Simulation summary

| formula | system | functional | mean distance from O to 3 Al neighbours (for the defect's O) [Å] |
|---|---|---|---|
| 2H-aluminum nitride | interstitial O atom, charge -2, C3v symmetry | PBEsol at r2SCAN's lattice | 1.819 |